Computed values

[DD-RSH-CAM] ZnInGaO4 [R3m], Na on Ga's site (remark: the host's gap may be too wide): (0/−1) defect level above the top of the valence band = 1.28 eV, (0/−1) defect level below the bottom of the conduction band = 3.19 eV, (−1/−2) defect level above the top of the valence band = 2.79 eV, (−1/−2) defect level below the bottom of the conduction band = 1.68 eV
[B3LYP-D4/C-PCM with no outer waters] dication [Pt(NH3)4]²⁺ in water, square planar, singlet: nitrogen–hydrogen bond length for the most positive hydrogen = 1.027 Å, vibrational ZPE = 415.6 kJ/mol, Pt–L sym. str. harmonic freq. = 526 cm⁻¹, ligancy of Pt = 4
[r2SCAN+rVV10] amorphous TiO2 surface bearing 4.1 OH groups per nm², reaction [C6H6N]* + MoCl5 → Cl* + [C6H6N]MoCl4 at a full inhibitor layer of aniline (bound by aniline + OH* → C6H6N* + H2O; 2.7 per nm²), 1.46 nm² cell (remark: not checked against measurements; one patch of a glass that a learned potential made): reaction energy to the fully separated products, referenced to the separated reactants = -0.65 eV
[ωB97M-V//ωB97X-D3(BJ)] gaseous AlClBr, name: bromochloroaluminium: cation relaxation energy (E_relaxed − E_neutral geometry) = -0.98 eV, energy change of the anion on relaxation from the neutral geometry = -0.54 eV
[one-shot HSE06 on r2SCAN+rVV10 orbitals and geometries] isolated slab of 8 cation layers cleaved from bulk Fm-3m fluorite CeO2 parallel to (100), bare (remark: this method missed its lab check; the k-mesh can miss a band edge): ionisation energy from the bulk band edge (mean of both faces) = 8.12 eV
[rev-vdW-DF2 on r2SCAN+rVV10 geometries] single Sb atom on free-standing ML 1T-HfSe2 with a top-bottom Se vacancy pair at the shortest possible separation (remark: the same calculation in r2SCAN+rVV10 missed its lab check; may not be converged; the empty opening is metastable): depth of the deepest binding site below the free-atom energy (positive if bound) = 4.26 eV, relative energy of the permeation transition state (reference: isolated atom) = -2.87 eV, energy of the lowest-energy site referenced to the adatom on the pristine sheet = -3.47 eV, energy change from an adatom on the pristine sheet to the transition state for crossing the sheet = -2.08 eV
[r2SCAN molecular dynamics] initially bare TiN(100), then modified (added Cl: 1.4 per nm²), recoil ejection of Cl from the surface, kick along the outward normal to the Cl atom, which has 1 Cl-Ti bond to the surface and is outermost, 0.71 nm² cell at 0 K (remark: not checked against measurements; the fragment may still share charge with the slab where its flight was stopped): estimated outward kinetic energy of the ejected Cl atom after a recoil of 4.477 eV = 0.14 eV
[HSE06] O interstitial in a TiN(001)/amorphous Ta2O5/TiN(001) stack, 1.9 Å from the electrode's outer plane at interface 1, 8.6×10¹³ per cm² (remark: one site in one model; the defect moves or rebonds away from this site): electrons donated by the defect to the electrode (Bader) = -0.74, Q_Bader(O) = -1.27 e
[harmonic transition-state theory on RPBE//rev-vdW-DF2] the reaction CH3OH* → CH3O* + H* on Mo(110) precovered with 2.3 (Cp) per nm², 1.75 nm² cell (remark: the barrier may be too high, as the path starts above the reactants' lowest state; any barrier to entering the layer is left out): log₁₀ of the reaction probability per gas-surface collision at 300 °C, without blocking by the layer = -7.5
[HSE06 ΔSCF on r2SCAN+rVV10 geometries] fluorinated monoclinic HfO2(001), with 7.6 bridging F per nm², C atom (bonded to 3 H and O) of intact adsorbed MeOH, coverage 0.95 per nm² (remark: not checked against measurements; one of several forms of this termination; the surface is metastable, as it has a lower form): C 1s binding energy shift relative to C bonded to 3 H and O in gas-phase methanol = 0.01 eV
[LAK on r2SCAN geometries] β-Ga2O3 (C2/m) with Ta on 1.67% of the Ga sites (6.3×10²⁰ cm⁻³), periodic array of neutral dopants, site beside 6 O, at the undoped r2SCAN lattice, no spin-orbit coupling (remark: not checked against measurements): E_F − E_C (undoped host with the same number of electrons in jellium) = 0.820 eV
[scalar-relativistic CCSD(T)] pair of neutral Be and Co atoms in vacuum, lowest electronic state found, relative to the separate atoms (remark: not checked against measurements): interatomic potential at 0.35 Å = 623.4 eV, interatomic potential at 0.4 Å = 441.5 eV, interatomic potential at 0.45 Å = 323.0 eV, interatomic potential at 0.5 Å = 240.7 eV, interatomic potential at 0.6 Å = 135.1 eV, interatomic potential at 0.7 Å = 75.73 eV
[DD-RSH-CAM] zinc-blende aluminum monophosphide, germanium on the phosphorus site (GeP) (remark: this method missed its lab check on levels): zero-phonon line for electron capture in charge state 0 = 1.48 eV, relaxation energy for electron capture in charge state 0 = 0.42 eV, average phonon energy ⟨ħω⟩ for electron trapping at a defect of charge 0 = 43 meV, Huang–Rhys factor (lower bound) for electron capture in the 0 charge state = 9.7, classical NMP barrier (e⁻ capture, initial charge state 0) = 0.68 eV, PL band maximum ħω_max for radiative capture of a CBM electron in charge state 0 = 1.06 eV
[r²SCAN] vacancy-compensated Sr-doped ZrO2 (monoclinic, P21/c) with 6.25% Sr on cation sites and 3.12% vacancies on O sites, stress-free, one quasi-random Zr30Sr2O62 cell (remark: not checked against measurements): relative energy with respect to the ferroelectric Pca2_1 phase = -14.4 meV per formula unit
[r2SCAN+rVV10//rev-vdW-DF2] Rh(acac)(cod) adsorbed on Rh(111) precovered with 1.3 acac per nm², 1.57 nm² cell, acac: acetylacetonate, cod: 1,5-cyclooctadiene (remark: the same calculation in rev-vdW-DF2 missed its lab check on clean surfaces; the slab's lower magnetic state isn't used): E_ad (negative = bound) = -3.05 eV, change in adsorption energy relative to the clean surface (positive = weaker binding) = 0.33 eV
[optB88-vdW//rev-vdW-DF2] CHCHCHCHC* + O* -> CHCHCCHC* + OH* on Co (0001) (remark: not checked against measurements): reaction energy with each species adsorbed separately = 0.43 eV